DFT results

- SiH₄(a) → SiH₃(a) + H(a) on the Ru(0001) surface with a preadsorbed oxygen density of 7.9 atoms/nm², cell cross-section 1.02 nm^2: rev-vdW-DF2 (remark: this method missed its lab check on clean surfaces' barriers; it may split as it lands) energy barrier for the surface reaction from the adsorbed initial state 0.00 eV
- elementary step CH₃CCH* + * → CH₃CC* + H* on Mo(321): r²SCAN+rVV10//rev-vdW-DF2 (remark: the same calculation in rev-vdW-DF2 missed its lab check) energy barrier for the surface reaction from the adsorbed initial state 0.71 eV, ETS − E(gas-phase reactant) -3.36 eV
- the reaction Si2H6* → SiH3SiH2* + H* on Rh(111) precovered with 6.0 Cl per nm², 1.01 nm² cell: RPBE//rev-vdW-DF2 (remark: it may split as it lands; the saddle has no imaginary mode on a rigid slab; the saddle is mainly another motion than the bond's breaking; the reactant is unbound in this method, so this means little) energy barrier for the surface reaction from the adsorbed initial state 0.17 eV